Pd-Au-In compound PdAu2In (space group No. 119), (100) surface plane, 8.2 Å film / HSE06 / WF 4.5 eV
calcium scandium hafnium nitride (CaScHf2N4) (space group No. 74), (110) surface plane, 4.6 Å film / LDA / WF 1.7 eV
Cr5Ir (space group P4/mmm), (110) surface, 8.0 Å film / PBEsol (remark: doubtful) / WF 5.1 eV
Y-Pd-Cu-Zn compound Y4PdCu2Zn, (11-20)-cut slab, about 7 Å thick ({110} on the underlying cubic axes), with Li for the outermost Cu / LDA (remark: doubtful) / WF 3.0 eV
gold indium tin antimonide (AuIn2Sn2Sb) (space group No. 166), (11-20) surface plane, 10.7 Å film / TM / WF 4.1 eV
Ir-Pt compound Ir2Pt (space group No. 164), (0001) surface plane, 20.0 Å film / r²SCAN+SOC / WF 5.7 eV
scandium iridium oxide (Sc2IrO6) (space group No. 136), (001) surface plane, 18.7 Å film / r2SCAN / WF 3.9 eV
LaFeCN(100) surface (space group No. 129), 7.2 Å film / BLYP / WF 2.1 eV
Mn-Au compound MnAu3 (space group No. 194), (0001) surface plane, 4.7 Å film / r2SCAN (remark: not the ground state) / WF 4.8 eV
MgY4In3 (space group I4/mmm), (100) surface, 7.9 Å film / PBEsol / WF 3.7 eV
nickel gallium silicide (Ni5Ga2Si) (space group No. 139), (100) surface plane, 5.4 Å film / HSE06 / WF 4.8 eV
Pt-Au-Zn compound Pt3AuZn4 (space group No. 123), (110) surface plane, 4.0 Å film / PBEsol / WF 4.8 eV
PtSeTe(010) surface (space group No. 12), 9.9 Å film / mBEEF / WF 5.3 eV
WSeTe, sheet / PBEsol+SOC / WF 4.6 eV
Au2BrI, Zn substituting for Au in a sheet, 12.5% Zn / PBEsol (remark: doubtful) / WF 4.3 eV
platinum boride (Pt2B) (space group No. 58), (010) surface plane, 5.6 Å film / r²SCAN+SOC / WF 5.1 eV